- AlIn4CuO8 (space group F-43m, No. 216), neutral In vacancy, 28 atoms per supercell, pure elements as reference: DFT-HSE06 (remark: doubtful: it includes the strain energy of another functional's geometry) energy of formation 3.0 eV
- Ag2Te3Mo3O16 (space group C2, No. 5), neutral O vacancy (site 4 of 8), 24 atoms per supercell, pure elements as reference: DFT-PBEsol energy of formation 2.4 eV